First-principles data

gas-phase reaction InH3(NMe3) → InH3 + NMe3 by a collision-limit estimate on PBE0-D3(BJ) (remark: not checked against measurements) -> upper-limit estimate of log10(k∞ / s⁻¹) at T = 200 °C 7.7, upper-limit estimate of log10(k∞ / s⁻¹) at T = 300 °C 9.3, upper-limit estimate of log10(k∞ / s⁻¹) at T = 400 °C 10.4
the gas-phase reaction CF3Cl → CF2Cl + F by a collision-limit estimate on CCSD(T)//PBE0-D3(BJ) (remark: not checked against measurements) -> upper-limit estimate of log10(k∞ / s⁻¹) at T = 200 °C -37.9, upper-limit estimate of log10(k∞ / s⁻¹) at T = 300 °C -28.1, upper-limit estimate of log10(k∞ / s⁻¹) at T = 400 °C -21.2
gas-phase reaction SiH4 → SiH3 + H by a collision-limit estimate on r²SCAN-D4//PBE0-D3(BJ) (remark: not checked against measurements) -> upper-limit estimate of log10(k∞ / s⁻¹) at T = 200 °C -23.1, upper-limit estimate of log10(k∞ / s⁻¹) at T = 300 °C -16.0, upper-limit estimate of log10(k∞ / s⁻¹) at T = 400 °C -11.1
gas-phase reaction SiH3(OH) → SiH2(OH) + H by a collision-limit estimate on CCSD(T)//PBE0-D3(BJ) (remark: not checked against measurements) -> upper-limit estimate of log10(k∞ / s⁻¹) at T = 200 °C -25.9, upper-limit estimate of log10(k∞ / s⁻¹) at T = 300 °C -18.4, upper-limit estimate of log10(k∞ / s⁻¹) at T = 400 °C -13.2
gas-phase reaction Hf(NMe2)3(OEt) → Hf(NMe2)2(OEt) + NMe2 by a collision-limit estimate on ωB97M-V//PBE0-D3(BJ) (remark: not checked against measurements) -> upper-limit estimate of log10(k∞ / s⁻¹) at T = 200 °C -23.6, upper-limit estimate of log10(k∞ / s⁻¹) at T = 300 °C -16.1, upper-limit estimate of log10(k∞ / s⁻¹) at T = 400 °C -10.8
gas-phase reaction IrCp(CO)(PMe3) → IrCp(PMe3) + CO by a collision-limit estimate on ωB97M(2)//PBE0-D3(BJ) (remark: not checked against measurements) -> upper-limit estimate of log10(k∞ / s⁻¹) at T = 200 °C -16.2, upper-limit estimate of log10(k∞ / s⁻¹) at T = 300 °C -10.1, upper-limit estimate of log10(k∞ / s⁻¹) at T = 400 °C -5.9
gas-phase reaction [RuCp(CO)2]2 → 2 RuCp(CO)2 by a collision-limit estimate on r²SCAN-D4//PBE0-D3(BJ) (remark: not checked against measurements) -> upper-limit estimate of log10(k∞ / s⁻¹) at T = 200 °C -4.2, upper-limit estimate of log10(k∞ / s⁻¹) at T = 300 °C 0.1, upper-limit estimate of log10(k∞ / s⁻¹) at T = 400 °C 3.2
gas-phase reaction SeH → Se + H by a collision-limit estimate on PBE0-D3(BJ) (remark: not checked against measurements) -> upper-limit estimate of log10(k∞ / s⁻¹) at T = 200 °C -19.1, upper-limit estimate of log10(k∞ / s⁻¹) at T = 300 °C -13.1, upper-limit estimate of log10(k∞ / s⁻¹) at T = 400 °C -8.9
gas-phase reaction NbCl4(NCO) → NbCl4 + NCO by a collision-limit estimate on r²SCAN-D4//PBE0-D3(BJ) (remark: not checked against measurements) -> upper-limit estimate of log10(k∞ / s⁻¹) at T = 200 °C -16.2, upper-limit estimate of log10(k∞ / s⁻¹) at T = 300 °C -10.1, upper-limit estimate of log10(k∞ / s⁻¹) at T = 400 °C -5.8
the gas-phase reaction HfCl2(NMe2)2 → HfCl(NMe2)2 + Cl by a collision-limit estimate on r²SCAN-D4//PBE0-D3(BJ) (remark: not checked against measurements) -> upper-limit estimate of log10(k∞ / s⁻¹) at T = 200 °C -41.3, upper-limit estimate of log10(k∞ / s⁻¹) at T = 300 °C -31.2, upper-limit estimate of log10(k∞ / s⁻¹) at T = 400 °C -24.1
gas-phase reaction AlCl2(O2CH) → AlCl2 + O2CH by a collision-limit estimate on PBE0-D3(BJ) (remark: not checked against measurements) -> upper-limit estimate of log10(k∞ / s⁻¹) at T = 200 °C -39.4, upper-limit estimate of log10(k∞ / s⁻¹) at T = 300 °C -29.1, upper-limit estimate of log10(k∞ / s⁻¹) at T = 400 °C -21.8
the gas-phase reaction Hf(OMe)4(NH2Me) → Hf(OMe)4 + MeNH2 by a collision-limit estimate on ωB97M-V//PBE0-D3(BJ) (remark: not checked against measurements) -> upper-limit estimate of log10(k∞ / s⁻¹) at T = 200 °C 9.6, upper-limit estimate of log10(k∞ / s⁻¹) at T = 300 °C 10.9, upper-limit estimate of log10(k∞ / s⁻¹) at T = 400 °C 11.8
gas-phase reaction Pt(CO)4 → Pt(CO)3 + CO by a collision-limit estimate on ωB97M-V//PBE0-D3(BJ) (remark: not checked against measurements; at the collision or kT/h limit) -> upper-limit estimate of log10(k∞ / s⁻¹) at T = 300 °C 13.1, upper-limit estimate of log10(k∞ / s⁻¹) at T = 400 °C 13.1
gas-phase reaction SnMe3(NiPr2) → SnMe3 + NiPr2 by a collision-limit estimate on ωB97M(2)//PBE0-D3(BJ) (remark: not checked against measurements) -> upper-limit estimate of log10(k∞ / s⁻¹) at T = 200 °C -9.7, upper-limit estimate of log10(k∞ / s⁻¹) at T = 300 °C -4.6, upper-limit estimate of log10(k∞ / s⁻¹) at T = 400 °C -1.0
gas-phase reaction GeMe2 → GeMe + Me by a collision-limit estimate on ωB97M-V//PBE0-D3(BJ) (remark: not checked against measurements; a structure keeps a stray imaginary mode) -> upper-limit estimate of log10(k∞ / s⁻¹) at T = 200 °C -12.0, upper-limit estimate of log10(k∞ / s⁻¹) at T = 300 °C -6.8, upper-limit estimate of log10(k∞ / s⁻¹) at T = 400 °C -3.2
gas-phase reaction Cu(triaz) → Cu + triaz, triaz: 1,3-diisopropyltriazenido by a collision-limit estimate on ωB97M(2)//PBE0-D3(BJ) (remark: not checked against measurements) -> upper-limit estimate of log10(k∞ / s⁻¹) at T = 200 °C -13.7, upper-limit estimate of log10(k∞ / s⁻¹) at T = 300 °C -8.3, upper-limit estimate of log10(k∞ / s⁻¹) at T = 400 °C -4.5
gas-phase reaction Al(NMe2)(OH)2 → Al(NMe2)(OH) + OH by a collision-limit estimate on r²SCAN-D4//PBE0-D3(BJ) (remark: not checked against measurements) -> upper-limit estimate of log10(k∞ / s⁻¹) at T = 200 °C -38.6, upper-limit estimate of log10(k∞ / s⁻¹) at T = 300 °C -28.7, upper-limit estimate of log10(k∞ / s⁻¹) at T = 400 °C -21.8
gas-phase reaction GeMe(OH)3 → Ge(OH)3 + Me by a collision-limit estimate on PBE0-D3(BJ) (remark: not checked against measurements) -> upper-limit estimate of log10(k∞ / s⁻¹) at T = 200 °C -18.0, upper-limit estimate of log10(k∞ / s⁻¹) at T = 300 °C -11.6, upper-limit estimate of log10(k∞ / s⁻¹) at T = 400 °C -7.1
the gas-phase reaction [GaI3]2 → 2 GaI3 by a collision-limit estimate on r²SCAN-D4//PBE0-D3(BJ) (remark: not checked against measurements) -> upper-limit estimate of log10(k∞ / s⁻¹) at T = 200 °C 11.2, upper-limit estimate of log10(k∞ / s⁻¹) at T = 300 °C 12.6
gas-phase reaction ZnMePh → ZnMe + Ph by a collision-limit estimate on CCSD(T)//PBE0-D3(BJ) (remark: not checked against measurements) -> upper-limit estimate of log10(k∞ / s⁻¹) at T = 200 °C -21.2, upper-limit estimate of log10(k∞ / s⁻¹) at T = 300 °C -14.2, upper-limit estimate of log10(k∞ / s⁻¹) at T = 400 °C -9.3
gas-phase reaction Bi(OEt)3 → Bi(OEt)2 + OEt by a collision-limit estimate on ωB97M-V//PBE0-D3(BJ) (remark: not checked against measurements) -> upper-limit estimate of log10(k∞ / s⁻¹) at T = 200 °C -9.6, upper-limit estimate of log10(k∞ / s⁻¹) at T = 300 °C -4.5, upper-limit estimate of log10(k∞ / s⁻¹) at T = 400 °C -0.9
gas-phase reaction AlMe2Br → AlMeBr + Me by a collision-limit estimate on r²SCAN-D4//PBE0-D3(BJ) (remark: not checked against measurements) -> upper-limit estimate of log10(k∞ / s⁻¹) at T = 200 °C -17.0, upper-limit estimate of log10(k∞ / s⁻¹) at T = 300 °C -10.9, upper-limit estimate of log10(k∞ / s⁻¹) at T = 400 °C -6.6
gas-phase reaction [In(OH)]2 → 2 In(OH) by a collision-limit estimate on PBE0-D3(BJ) (remark: not checked against measurements) -> upper-limit estimate of log10(k∞ / s⁻¹) at T = 200 °C 1.7, upper-limit estimate of log10(k∞ / s⁻¹) at T = 300 °C 4.5, upper-limit estimate of log10(k∞ / s⁻¹) at T = 400 °C 6.4
gas-phase reaction WCl5(OSiMe3) → WCl5 + OSiMe3 by a collision-limit estimate on ωB97M-V//PBE0-D3(BJ) (remark: not checked against measurements; unsure, as CCSD(T) disagrees; spin-orbit coupling is treated only roughly) -> upper-limit estimate of log10(k∞ / s⁻¹) at T = 200 °C -15.2, upper-limit estimate of log10(k∞ / s⁻¹) at T = 300 °C -9.1, upper-limit estimate of log10(k∞ / s⁻¹) at T = 400 °C -4.8
the gas-phase reaction HfF(OMe)3 → HfF(OMe)2 + OMe by a collision-limit estimate on ωB97M-V//PBE0-D3(BJ) (remark: not checked against measurements) -> upper-limit estimate of log10(k∞ / s⁻¹) at T = 200 °C -33.8, upper-limit estimate of log10(k∞ / s⁻¹) at T = 300 °C -24.3, upper-limit estimate of log10(k∞ / s⁻¹) at T = 400 °C -17.7
gas-phase reaction CuI2 → CuI + I by a collision-limit estimate on ωB97M(2)//PBE0-D3(BJ) (remark: not checked against measurements; spin-orbit coupling is treated only roughly) -> upper-limit estimate of log10(k∞ / s⁻¹) at T = 200 °C -1.9, upper-limit estimate of log10(k∞ / s⁻¹) at T = 300 °C 1.2, upper-limit estimate of log10(k∞ / s⁻¹) at T = 400 °C 3.5
the gas-phase reaction [IrCl(PF3)2]2 → 2 IrCl(PF3)2 by a collision-limit estimate on r²SCAN-D4//PBE0-D3(BJ) (remark: not checked against measurements) -> upper-limit estimate of log10(k∞ / s⁻¹) at T = 200 °C -1.0, upper-limit estimate of log10(k∞ / s⁻¹) at T = 300 °C 2.6, upper-limit estimate of log10(k∞ / s⁻¹) at T = 400 °C 5.1
the gas-phase reaction SiEtF3 → SiEtF2 + F by a collision-limit estimate on r²SCAN-D4//PBE0-D3(BJ) (remark: not checked against measurements) -> upper-limit estimate of log10(k∞ / s⁻¹) at T = 200 °C -56.0, upper-limit estimate of log10(k∞ / s⁻¹) at T = 300 °C -43.1, upper-limit estimate of log10(k∞ / s⁻¹) at T = 400 °C -34.1
gas-phase reaction SiH3(CH2Ph) → SiH3 + CH2Ph by a collision-limit estimate on ωB97M-V//PBE0-D3(BJ) (remark: not checked against measurements) -> upper-limit estimate of log10(k∞ / s⁻¹) at T = 200 °C -16.7, upper-limit estimate of log10(k∞ / s⁻¹) at T = 300 °C -10.6, upper-limit estimate of log10(k∞ / s⁻¹) at T = 400 °C -6.2
gas-phase reaction Zr(NMe2)3(iPr-amd) → Zr(NMe2)3 + iPr-amd, iPr-amd: N,N'-diisopropylacetamidinato by a collision-limit estimate on r²SCAN-D4//PBE0-D3(BJ) (remark: not checked against measurements) -> upper-limit estimate of log10(k∞ / s⁻¹) at T = 200 °C -25.3, upper-limit estimate of log10(k∞ / s⁻¹) at T = 300 °C -17.2, upper-limit estimate of log10(k∞ / s⁻¹) at T = 400 °C -11.5
the gas-phase reaction SnF3Cl → SnF2Cl + F by a collision-limit estimate on ωB97M-V//PBE0-D3(BJ) (remark: not checked against measurements) -> upper-limit estimate of log10(k∞ / s⁻¹) at T = 200 °C -31.6, upper-limit estimate of log10(k∞ / s⁻¹) at T = 300 °C -23.0, upper-limit estimate of log10(k∞ / s⁻¹) at T = 400 °C -16.9
gas-phase reaction SnMe3(NC4H8) → SnMe3 + NC4H8, NC4H8: pyrrolidino by a collision-limit estimate on ωB97M-V//PBE0-D3(BJ) (remark: not checked against measurements) -> upper-limit estimate of log10(k∞ / s⁻¹) at T = 200 °C -9.4, upper-limit estimate of log10(k∞ / s⁻¹) at T = 300 °C -4.4, upper-limit estimate of log10(k∞ / s⁻¹) at T = 400 °C -0.8